First-principles data

formula & system & method & remark & ²⁷Al isotropic hyperfine coupling constant [MHz] & b(²⁷Al) = (A_∥ − A_iso)/2 [MHz] \\
\hline
alpha-aluminum(III) oxide & As at the Al position (As_Al), charge +1, spin 1/2, about C3 symmetry, nucleus: Al with 6 O at 1.83 to 2.02 Å, 2.73 Å from the atom with the most spin & r2SCAN on HSE06 geometries & this charge is never the stable one; the isotropic part lacks core polarization & -3.02 & 0.54 \\
AlN (aluminium nitride) & Al vacancy (V_Al), charge 0, spin 3/2, about C3v symmetry, nucleus: Al with 4 N at 1.86 to 1.91 Å, 3.13 Å from the atom with the most spin, mean of 3 alike & HSE06 & the isotropic part lacks core polarization & -6.80 & 0.32 \\